Zn2SnO4 [P4122], Pd on Sn's site / HSE06 / 300 K emission peak width (FWHM) for capture of a VBM hole by the -1 charge state: 0.68 eV